hydroxylated α-Al₂O₃(0001) surface with 15.3 nm⁻² of bridging OH, reaction O-H* + (O)2Ti(OiPr)2* → (O)3Ti(OiPr)* + iPrOH (later ligand exchange; following O-H* + Ti(OiPr)4 → O-Ti(OiPr)3* + iPrOH and then O-H* + O-Ti(OiPr)3* → (O)2Ti(OiPr)2* + iPrOH; the grafted Ti is bonded to two O and one OH of the surface), simulation box cross-sectional area: 1.37 nm2 by r2SCAN+rVV10 => pre-reaction HOMO level of the slab relative to E_vac -5.80 eV, slab LUMO energy relative to vacuum before the reaction step -1.58 eV, change in outward dipole moment per cell from the initial surface to the transition state 0.19 e Å
defective monolayer MoS₂ (one top-layer V_S per 16 top S sites), etch step XeF2(g) → F (held as an anion, near the surface but with no covalent bond to it) + F (on 3 Mo) + Xe (near the surface, with no covalent bond to it) (XeF2 breaking its Xe-F bond), simulation box with 1.40 nm² in-plane area by r2SCAN+rVV10 (remark: its k-points omit Γ, so the gap may be too wide) => E_HOMO (slab, before reaction, vs. vacuum) -6.06 eV, lowest unoccupied level of the slab relative to the vacuum level before reaction -4.84 eV
pristine bixbyite Y₂O₃(111), etch step *YCl + HCl(g) → *YCl-Cl + H (on 1 O) (HCl splitting its H-Cl bond; once the site has reacted with 1 HCl), simulation box with 1.94 nm² in-plane area by r2SCAN+rVV10 => E_HOMO (slab, before reaction, vs. vacuum) -5.76 eV, lowest unoccupied level of the slab relative to the vacuum level before reaction -2.25 eV, change in surface-normal dipole per cell with products adsorbed vs. the pre-reaction surface (outward positive) -0.61 e Å
diamond(111):H at one monolayer, one H bonded to each outermost C atom, etch step (*C)3CH + HF(g) → (*C)3CF + H2(g) (HF replacing H), simulation box with 0.88 nm² in-plane area by r2SCAN+rVV10 (remark: its k-points omit Γ, so the gap may be too wide) => E_HOMO (slab, before reaction, vs. vacuum) -3.98 eV, lowest unoccupied level of the slab relative to the vacuum level before reaction -0.61 eV, position of the slab's highest occupied electronic level after the step and loss of any gaseous product (vacuum level set to zero) -4.30 eV
α-cristobalite SiO2(101) with 4.9 single silanols per nm², reaction O-SiH(NMe2)2* + Me2NNH2 → O-SiH(NMe2)(NHNMe2)* + HNMe2 (co-reactant's ligand exchange; following O-H* + SiH(NMe2)3 → O-SiH(NMe2)2* + HNMe2; the grafted Si is bonded to one O of the surface), 1.63 nm² cell by r2SCAN+rVV10 => pre-reaction HOMO level of the slab relative to E_vac -5.45 eV, slab LUMO energy relative to vacuum before the reaction step -1.02 eV, ε_HOMO of the product slab relative to the vacuum level after removal of any volatile product -5.67 eV, lowest unoccupied energy level of the product slab with respect to vacuum, without any gaseous by-product -1.04 eV
amorphous-phase InGaZnO₄ with a clean, unfunctionalized surface, etch step (*Br)(*O)2ZnBr → the surface without it + ZnBr2(g) (ZnBr2 leaving; once the site has reacted with 2 HBr), at the Zn that starts bonded to O at 1.92, O at 2.03, Br at 2.33 and Br at 2.63 Å, whose 1.92 Å bond breaks, whose 2.03 Å bond breaks, 1.16 nm² cell by r2SCAN+rVV10 (remark: one patch of a glass that a learned potential made) => E_HOMO (slab, before reaction, vs. vacuum) -6.99 eV, lowest unoccupied level of the slab relative to the vacuum level before reaction -5.20 eV
clean InP (001) 2×4 mixed-dimer structure, reaction Sb2(g) → Sb2* (adsorption of a growth species), simulation box cross-sectional area: 2.77 nm2 by r2SCAN+rVV10 (remark: a bond of the slab itself opens; its k-points omit Γ, so the gap may be too wide) => HOMO energy of the slab before adsorption vs. vacuum -4.67 eV, lowest unoccupied state of the slab without the adsorbate, relative to E_vac -3.30 eV, E_HOMO of the slab after adsorption, referenced to the vacuum level -4.61 eV, lowest unoccupied state of the adsorbate-covered slab, relative to E_vac -3.45 eV
Ge(111) with a single hydrogen atom chemisorbed on each first-layer germanium atom, etch step (*Ge)Ge(OH)3 + H2O(g) → *GeH + Ge(OH)4(g) (H2O breaking the last Ge-Ge back bond; once the site has reacted with 2 H2O), simulation box with 1.25 nm² in-plane area by r2SCAN+rVV10 (remark: its k-points omit Γ, so the gap may be too wide; may include the relief of strain in an etched pit) => position of the slab's highest occupied electronic level after the step and loss of any gaseous product (vacuum level set to zero) -4.71 eV, vacuum-aligned lowest unoccupied level of the product slab, free of gaseous products -3.15 eV
hydroxylated m-ZrO₂(-111) (4.5 bridging OH nm⁻²), reaction O-H* + HfCp(NMe2)3 → O-Hf(C5H5)(NMe2)2* + HNMe2 (first ligand exchange), simulation box cross-sectional area: 1.33 nm2 by r2SCAN+rVV10 => pre-reaction HOMO level of the slab relative to E_vac -6.53 eV, slab LUMO energy relative to vacuum before the reaction step -2.10 eV, change in outward dipole moment per cell from the initial surface to the transition state 0.25 e Å, Hirshfeld partial charge of the reacting O at the TS -0.40 e
Si(110), with one F on each top Si atom, etch step (*Si)(*SiF)SiF2 + H(g) → (*SiF)SiHF2 + *Si• (H• breaking the Si-Si back bond; once the site has reacted with 1 F2), 1.25 nm² cell by r2SCAN+rVV10 (remark: its k-points omit Γ, so the gap may be too wide) => E_HOMO (slab, before reaction, vs. vacuum) -7.08 eV, lowest unoccupied level of the slab relative to the vacuum level before reaction -5.07 eV, position of the slab's highest occupied electronic level after the step and loss of any gaseous product (vacuum level set to zero) -6.60 eV, vacuum-aligned lowest unoccupied level of the product slab, free of gaseous products -5.42 eV
bare GaAs(110), etch step COF2(g) → COF (on 1 As) + F (on 1 Ga) (COF2 breaking its C-F bond), 1.35 nm² cell by r2SCAN+rVV10 (remark: its k-points omit Γ, so the gap may be too wide) => E_HOMO (slab, before reaction, vs. vacuum) -5.54 eV, lowest unoccupied level of the slab relative to the vacuum level before reaction -3.86 eV
hydroxylated m-HfO₂(001) (7.6 bridging OH nm⁻²), reaction O-H* + Zr(NMe2)4 → O-Zr(NMe2)3* + HNMe2 (first ligand exchange), simulation box cross-sectional area: 1.06 nm2 by r2SCAN+rVV10 => pre-reaction HOMO level of the slab relative to E_vac -7.11 eV, slab LUMO energy relative to vacuum before the reaction step -2.31 eV, ε_HOMO of the product slab relative to the vacuum level after removal of any volatile product -5.08 eV, lowest unoccupied energy level of the product slab with respect to vacuum, without any gaseous by-product -1.87 eV